Computed values

Compound  System  Functional  Remark  Energy barrier for migration of copper self-interstitials parallel to [-101] [eV]  Energy barrier for migration of copper self-interstitials parallel to [1-21] [eV]
Cu self-diffusion along the coincidence interface of Cu(111) with C-terminated 3C-SiC(-1-1-1)  matched at 13:9 surface cells, rotated by 13.9°, SiC strained by -1.4% and -1.4%  RPBE  the same calculation in r2SCAN missed its lab check; an idealized interface; may depend on the cell's width  0.55  0.55
Cu self-diffusion along the coincidence interface of Cu(111) with O-terminated α-quartz SiO2(0001)  matched at 4:1 surface cells, rotated by 0°, SiO2 strained by 2.8% and 2.8%  DFT (r2SCAN)  this method missed its lab check; an idealized interface; may depend on the cell's width  0.43  0.43